{"compound": "Mo3NbTaTi", "space_group": "Cmm2", "method": "PET-MAD-S 1.6 (machine-learned potential)", "B0 [GPa]": 154}
{"compound": "TiWSiN", "space_group": "Pmm2", "method": "PBEsol", "B0 [GPa]": 235}
{"compound": "Cu2Ir", "space_group": "Immm", "method": "MACE-MPA-0 (machine-learned potential)", "B0 [GPa]": 186}
{"compound": "IrRu7", "space_group": "P-6m2", "method": "PET-OMAD-S (machine-learned potential)", "B0 [GPa]": 333}
{"compound": "ordered Hf0.25Zr0.5Ti0.25O2", "space_group": "Cmm2", "method": "r2SCAN", "B0 [GPa]": 223}
{"compound": "ZrVCN", "space_group": "R3m", "method": "PBEsol", "B0 [GPa]": 278}
{"compound": "Be3Cd3SeTe5", "space_group": "P3m1", "method": "PET-MAD-S 1.6 (machine-learned potential)", "B0 [GPa]": 46}
{"compound": "ordered BaSe0.75Te0.25", "space_group": "Pmmm", "method": "PET-MAD-S 1.6 (machine-learned potential)", "B0 [GPa]": 37}